DFT results

Within PBE0-D3(BJ)/SMD//B3LYP-D4, the aqueous cleavage of the Si-N bond of Si(NHSiH3)2F-NHSiH3 (a cluster model of silicon nitride) by water (helped by NH4⁺) (associative pathway, 3 additional explicit waters, etchant concentration 1 mol/L) (remark: this method missed its lab check; ωB97M-V's Si-N barriers are far below those from measured etch rates) is found to have a largest free energy barrier at 25 °C measured from the reactants or any preceding minimum of 69.2 kJ/mol and a log10 k (Eyring, per bond, k in s⁻¹, 25 °C, 1 M etchant) of 0.7.
Within ωB97M-V/C-PCM//B3LYP-D4, the Si-O bond-breaking step for hydrogen silsesquioxane (cluster model SiH2(OSiH3)-OSiH3) reacting with H3PO4 in water (associative pathway, 3 additional explicit waters, etchant concentration 1 mol/L) (remark: this method missed its lab check) is found to have a largest free energy barrier at 25 °C measured from the reactants or any preceding minimum of 77.7 kJ/mol and a log10 k (Eyring, per bond, k in s⁻¹, 25 °C, 1 M etchant) of -0.8.
the aqueous cleavage of the Si-H bond of Si(BH3⁻)(SiH3)(OH)-H (a cluster model of silicon with boron) by water (3 further explicit waters, in pure water, an alternative to the lowest path found, dissociative path) was studied in r2SCAN-D4/SMD//B3LYP-D4 (remark: this method missed its lab check; rough, as a constrained structure stands in for a saddle), where its largest free energy barrier at 25 °C measured from the reactants or any preceding minimum equals 123.8 kJ/mol.
the aqueous cleavage of the Si-Cl bond of SiH(SiH3)2-Cl (a cluster model of silicon after a halogen's etch) by water (3 further explicit waters, in pure water, associative path) was studied in PBE0-D3(BJ)/SMD//B3LYP-D4 (remark: this method missed its lab check; rough, as its top isn't a saddle), where its largest free energy barrier at 25 °C measured from the reactants or any preceding minimum equals 30.2 kJ/mol and its per-bond log10 TST rate (rate in s⁻¹) in water alone at T = 25 °C equals 7.5.
cleavage of the Si–O bond in Si(CH3)2(OH)-OSiH3, a molecular model of low-k organosilicate glass, by the HF2⁻ ion in water (associative pathway, 3 additional explicit waters, etchant concentration 1 mol/L) was studied in ωB97M-V/C-PCM//B3LYP-D4 (remark: this method missed its lab check), where its largest free energy barrier at 25 °C measured from the reactants or any preceding minimum equals 68.8 kJ/mol and its log10 k (Eyring, per bond, k in s⁻¹, 25 °C, 1 M etchant) equals 0.7.
Within ωB97M-V/C-PCM//B3LYP-D4, the reaction of aqueous OH⁻ with Si(SiH3)3-F (a cluster model of Si after halogen etching) that breaks the Si-F bond (associative pathway, 2 additional explicit waters, etchant concentration 1 mol/L) (remark: this method missed its lab check; rough, as its top isn't a saddle) is found to have a largest free energy barrier at 25 °C measured from the reactants or any preceding minimum of 39.7 kJ/mol and a log10 k (Eyring, per bond, k in s⁻¹, 25 °C, 1 M etchant) of 5.8.
the oxidation of the Si-H bond in the SiGe cluster model Si(GeH3)(SiH3)(OH)-H by aqueous peracetic acid (extra explicit H2O: 3, etchant: 1 mol/L, path: alternative to lowest found, mechanism: multistep oxidation) was studied in LC-ωPBE-D3(BJ)/SMD//B3LYP-D4 (remark: this method missed its lab check), where its largest free energy barrier at 25 °C measured from the reactants or any preceding minimum equals 118.2 kJ/mol.
Within PBE0-D3(BJ)/SMD//B3LYP-D4, cleavage of the Si–O bond in Si(OSiH3)(CH3)2-OSiH3, a molecular model of low-k organosilicate glass, by the HF2⁻ ion in water (associative pathway, 3 additional explicit waters, etchant concentration 1 mol/L) (remark: this method missed its lab check) is found to have a largest free energy barrier at 25 °C measured from the reactants or any preceding minimum of 86.8 kJ/mol and a log10 k (Eyring, per bond, k in s⁻¹, 25 °C, 1 M etchant) of -2.4.
the aqueous cleavage of the Si-O bond of SiF2-O in the ring SiF2O(SiH2O)2 (a cluster model of strained SiO2) by OH⁻ (3 further explicit waters, etchant at 1 mol/L, associative path) was studied in ωB97M-V/C-PCM//B3LYP-D4 (remark: this method missed its lab check), where its largest free energy barrier at 25 °C measured from the reactants or any preceding minimum equals 29.7 kJ/mol and its log10 k (Eyring, per bond, k in s⁻¹, 25 °C, 1 M etchant) equals 7.6.
Within PBE0-D3(BJ)/SMD//B3LYP-D4, the aqueous cleavage of the Si-O bond of Si(OSiH3)F2-OSiH3 (a cluster model of SiO2) by H3PO4 with H3O⁺ (3 further explicit waters, etchant at 1 mol/L, its parts already together, associative path) (remark: this method missed its lab check) is found to have a largest free energy barrier at 25 °C measured from the reactants or any preceding minimum of 63.3 kJ/mol and a log10 of the Eyring rate constant per bond (s⁻¹) at 25 °C and 1 M preassociated etchant of 1.7.
the aqueous cleavage of the Si-O bond of SiH-O at a corner of the cage Si4O6, whose other corners bear H (a cluster model of hydrogen silsesquioxane) by water (extra explicit H2O: 3, medium: pure water, mechanism: associative) was studied in LC-ωPBE-D3(BJ)/SMD//B3LYP-D4 (remark: this method missed its lab check), where its largest free energy barrier at 25 °C measured from the reactants or any preceding minimum equals 49.0 kJ/mol and its per-bond log10 TST rate (rate in s⁻¹) in water alone at T = 25 °C equals 4.2.
the aqueous oxidation of the Si-Si bond of Si(SiH3)(CH3)(OH)-SiH3 (a cluster model of silicon with carbon) by H2O2 (3 further explicit waters, etchant at 1 mol/L, multistep oxidation) was studied in PBE0-D3(BJ)/SMD//B3LYP-D4 (remark: this method missed its lab check), where its largest free energy barrier at 25 °C measured from the reactants or any preceding minimum equals 106.4 kJ/mol and its log10 k (Eyring, per bond, k in s⁻¹, 25 °C, 1 M etchant) equals -5.8.
aqueous-phase scission of the indium–phosphorus bond in InCl2(H2O)-PH2 (a molecular model for InP) by H3PO4 (plus 3 explicit H2O, etchant conc. 1 M, route beginning with attachment of the incoming group to the metal) was studied in r2SCAN-D4/SMD//B3LYP-D4 (remark: this method missed its lab check; the metal has fewer neighbors than in many solids, so may react far more easily than its film; the metal may hold too few waters; ωB97M-V's barriers on metals are below measured ones), where its largest free energy barrier at 25 °C measured from the reactants or any preceding minimum equals 48.0 kJ/mol and its log10 k (Eyring, per bond, k in s⁻¹, 25 °C, 1 M etchant) equals 4.4.
the aqueous cleavage of the Si-N bond of Si(OH)3-NH2 (a cluster model of silicon nitride) by water (helped by F⁻) (3 further explicit waters, etchant at 1 mol/L, an alternative to the lowest path found, associative path) was studied in DLPNO-CCSD(T)/CBS//B3LYP-D4 plus ωB97M-V/SMD solvation (remark: this method missed its lab check; ωB97M-V's Si-N barriers are far below those from measured etch rates), where its largest free energy barrier at 25 °C measured from the reactants or any preceding minimum equals 67.3 kJ/mol.
silicon–fluorine bond scission in Si(OH)2F-F on reaction with OH⁻ under aqueous conditions (3 additional explicit H₂O, etchant at 1 mol L⁻¹, alternative pathway (associative) rather than the lowest found) was studied in ωB97M-V/SMD//B3LYP-D4 (remark: this method missed its lab check), where its largest free energy barrier at 25 °C measured from the reactants or any preceding minimum equals 56.9 kJ/mol.
Within LC-ωPBE-D3(BJ)/SMD//B3LYP-D4, the aqueous cleavage of the Ga-As bond of GaCl2(H2O)-AsH2 (a cluster model of GaAs) by acid hydrolysis with H3O⁺ (3 further explicit waters, etchant at 1 mol/L, hydrolysis) (remark: this method missed its lab check; the metal has fewer neighbors than in many solids, so may react far more easily than its film; the metal may hold too few waters; ωB97M-V's barriers on metals are below measured ones) is found to have a largest free energy barrier at 25 °C measured from the reactants or any preceding minimum of 51.1 kJ/mol and a log10 k (Eyring, per bond, k in s⁻¹, 25 °C, 1 M etchant) of 3.8.